{"compound": "Rb₂CaCl₂I₂", "space_group": "I4/mmm", "system": "under biaxial strain of +2% in the (001) plane", "method": "r²SCAN", "calculated bandgap [eV]": 4.73}
{"compound": "Mg₃CdSSeTe₂", "space_group": "Cm", "method": "r2SCAN+D3(BJ)", "calculated bandgap [eV]": 2.05}
{"compound": "Au3InAl2", "space_group": "P4/mmm", "method": "r2SCAN+rVV10", "calculated bandgap [eV]": 0.00}
{"compound": "beta-HfNBr", "space_group": "R-3m", "method": "LDA", "calculated bandgap [eV]": 1.79}
{"compound": "fluorite CaF₂", "system": "+2.25% [001]/[110] shear strain", "method": "HSEsol", "calculated bandgap [eV]": 9.30, "measured": "unstrained CaF2 (Fm-3m): band gap = 11.92 eV"}
{"compound": "Al₃PAs₂", "space_group": "I-4m2", "system": "under biaxial strain of -2% in the (001) plane", "method": "M05-2X", "calculated bandgap [eV]": 4.06}
{"compound": "TiIr₇", "space_group": "Fm-3m", "system": "under biaxial strain of +2% in the (001) plane", "method": "HSE06", "calculated bandgap [eV]": 0.00}
{"compound": "CaNiIn₂", "space_group": "Cmcm", "method": "HSE06", "calculated bandgap [eV]": 0.00}